DFT-HSE06 predicts that tetragonal Ni<sub>3</sub>RhZr<sub>8</sub> (space group P422) has a longitudinal speed of sound in a polycrystal of 4.370 km/s, a transverse speed of sound in a polycrystal of 1.267 km/s and an elastic Debye temperature of 162.4 K.
PET-MAD-S 1.6 (machine-learned potential) predicts that tetragonal Zn<sub>2</sub>SbBr (space group I-42d) has a lowest optical phonon at the zone centre (negative if imaginary) of 32.95 cm⁻¹.
DFT-r2SCAN gives TiNiCu2 (space group P4/nmm) a lattice constant a of 3.075 Å, a lattice constant c of 10.51 Å, a density of 7.810 g/cm³ and a mean distance to the nearest neighbour of 2.486 Å.
DFT-HSE06 gives orthorhombic Sc<sub>2</sub>Pd<sub>2</sub>CuAu (space group Amm2) (in the Sc<sub>2</sub>Pd<sub>2</sub>AgAu lattice) a density of states within about 0.2 eV of the Fermi level of 0.486 states/eV per atom.
DFT-PBEsol gives CdPt2In (space group Pmm2) (remark: without LO-TO splitting) a highest zone-center phonon frequency of 177 cm-1.
vdW-DF-cx gives rhombohedral Ti<sub>2</sub>Pt<sub>2</sub>PbSi (space group R3m) a volume of 18.8 Å³/atom.
AM05 predicts that trigonal AlWCN (space group P3m1) has a volume of 11.7 Å³/atom.
DFT (LDA) gives LaLuS2F2 (space group C2/m) (remark: doubtful: it includes the strain energy of another functional's geometry) an energy of mixing from LaSF and LuSF in the P63/mmc structure of 23.25 meV/atom.